DFT results

Task: estimate the LAK on r2SCAN geometries result for an O atom (bonded to 2 Ga and 1 Zn; 3.93 Å from the defect) at interstitial H (charge +1; as a hydroxyl; nearest metals Ga at 2.3 Å, Ga at 2.6 Å, In at 2.7 Å, Zn at 3.0 Å and Ga at 3.2 Å) in non-crystalline In–Ga–Zn oxide with [In]:[Ga]:[Zn] = 1:4:1 (remark: such values missed their lab check; a learned potential made the glass).
Answer: ¹⁷O quadrupole coupling C_Q (eQV_zz/h) 4.70 MHz

Task: estimate the HSE06+D3(BJ) result for a W vacancy near the amorphous HfO<sub>2</sub>/monolayer WS<sub>2</sub> interface (3.1 Å from interface 2 on the monolayer WS<sub>2</sub> side, 6-fold S-coordinated site) (remark: one site in one model; the carrier is trapped on other atoms nearby; not converged with the cell's size; this method missed its lab check).
Answer: effective electron correlation energy, U_eff, of the defect in charge state +1 0.06 eV, effective electron correlation energy, U_eff, of the defect in charge state 0 -0.01 eV and effective electron correlation energy, U_eff, of the defect in charge state -3 0.58 eV

Task: estimate the r2SCAN+rVV10 result for perovskite SrZrO3 with 1 Mg for Sr in 8 formula units (stress-free, space group Pm, pseudocubic axes a ≤ b ≤ c) (remark: not checked against measurements; includes local shifts around the defects).
Answer: average polar displacement of Zr along a 0.030 Å, average b-axis polar displacement of zirconium atoms 0.000 Å and average polar shift of Zr in the c direction 0.064 Å

Q: What does r2SCAN meta-GGA give for ZnSe (F-43m) (pure shear stress on the (111) plane in the [1-10] direction)?
A: The strain normal to the shear plane at 42% shear strain is -1.8 % and the strain normal to the shear plane at 45.5% shear strain is -2.1 %.

Task: estimate the DFT (PBEsol) result for the band of the Si-O stretch of OH bonded to Si (2 modes per cell) at the reacting site before the step O-H* + (O)2Hf(NEtMe)2* → (O)3Hf(NEtMe)* + HNEtMe (earlier: Hf(NEtMe)4 binds at O-H and loses NEtMe as HNEtMe, then the grafted group loses NEtMe as HNEtMe to another O-H) on SiO<sub>2</sub> (amorphous, surface OH: 4.1 nm⁻²) (1.5 nm² surface cell) (remark: not checked against measurements; one small patch, and a learned potential made the glass).
Answer: IR intensity per cell with the field normal to the surface 62 km/mol

Task: estimate the DD-r2SCAN result for a N<sub>O</sub> center in theta-Al<sub>2</sub>O<sub>3</sub> (O site, CN = 3 (Al), d<sub>avg</sub> = 1.79 Å, M = 0 μB (q = +1), 1 μB (q = 0)).
Answer: mass-weighted displacement ΔQ between charge states +1 and 0 3.46 amu^½ Å and maximum displacement of any atom between the q = +1 and q = 0 geometries 0.53 Å

Q: What does harmonic transition-state theory on optB88-vdW//rev-vdW-DF2 give for the reaction C2H6* → C2H5* + H* on Si-terminated HfSi(210) (axes b < c < a) (remark: the same calculation in rev-vdW-DF2 missed its lab check on barriers)?
A: The lg(k<sub>fwd</sub>/s⁻¹) at 200 °C is 2.0, the lg(k<sub>fwd</sub>/s⁻¹) at 300 °C is 3.8, the lg(k<sub>fwd</sub>/s⁻¹) at 400 °C is 5.1, the log10(k<sub>rev</sub>/s⁻¹) at 300 °C, per site at unit coverages is 9.5 and the log10 of the probability of reaction per surface impingement from the gas at 300 °C is -7.5.

Task: estimate the ωB97X-D3(BJ) result for the transition state for the gas-phase protolysis reaction SiH<sub>2</sub>I<sub>2</sub> + (CH<sub>3</sub>)<sub>3</sub>CNH<sub>2</sub> → SiH<sub>2</sub>INHC(CH<sub>3</sub>)<sub>3</sub> + HI (on the singlet potential energy surface).
Answer: magnitude of the imaginary wavenumber 452 cm⁻¹ and overall charge on the first reactant's atoms by Hirshfeld (stockholder) partitioning -0.15 e

Q: What does r2SCAN+rVV10 give for a bilayer of GaSe-type GaInSe2 (Se-Ga-In-Se from the bottom) on ZrSe2 sliding from AbC AbbA to AbC BccB stacking (atomic planes listed from the bottom, A/B/C for anions, layers strained to share one in-plane unit cell) (remark: not checked against measurements)?
A: The interlayer binding energy (in AbC AbbA stacking) is 16.28 meV/Å², the E<sub>barrier</sub> for interlayer sliding out of AbC AbbA stacking is 24.20 meV per unit cell, the activation energy for interlayer sliding per unit area from AbC AbbA stacking is 1.903 meV/Å² and the sliding barrier out of AbC BccB stacking is 8.10 meV per unit cell.

Task: estimate the r2SCAN+rVV10 result for one N atom on free-standing graphene with a six-atom hole (one ring) whose 6 rim atoms each carry one H (activated complex for permeation) (remark: bonds of the sheet break open).
Answer: max. harmonic vib. freq. of the guest (frozen host) 1169 cm⁻¹, 2nd highest harmonic wavenumber of the guest with the sheet frozen 712 cm⁻¹ and harmonic vib. freq. of the guest (3rd highest, fixed host) 269 cm⁻¹

Q: What does HSE06 (partly with r2SCAN force constants) + T-matrix and Boltzmann transport give for a Zn<sub>i</sub> center in corundum-type Ga<sub>2</sub>O<sub>3</sub> (defects of charge +2 at 1×10²⁰ cm⁻³, 300 K, single-mode relaxation time approximation, no scattering by free electrons or holes) (remark: the same calculation in r2SCAN missed its lab check on dopants that give free carriers; the defect's scattering is probably a little low)?
A: The frequency below which phonons contribute 50% of κ<sub>L</sub> is 2.3 THz and the phonon mean free path at 50% cumulative thermal conductivity is 53 nm.

Task: estimate the r2SCAN+rVV10 result for a shorted capacitor of polar (Pca21) Hf0.5Zr0.5O2 (111) between Pt(111) electrodes (6 cation planes thick, ordered alloy, fcc Pt strained to fit the film, abrupt single-domain model, polarization counted from cubic fluorite, with 1/2 O removed and 1/2 N added for each outermost cation at its top interface, polarized away from the top interface) (remark: not checked against measurements).
Answer: P<sub>z</sub>(mid-film structure) − P<sub>z</sub>(cubic fluorite) at zero field 33.9 μC/cm², electric displacement field at the center of the film 34.7 μC/cm², out-of-plane strain at the film centre with respect to bulk constrained to the same in-plane lattice 0.0 % and avg. out-of-plane polar cation–anion offset (bulk) 0.17 Å